Calculated properties

Compound	Space group	Functional	DOS within ~0.2 eV of E<sub>F</sub> [states/eV per atom]
SrFe2As2	I4/mmm	PBEsol	0.577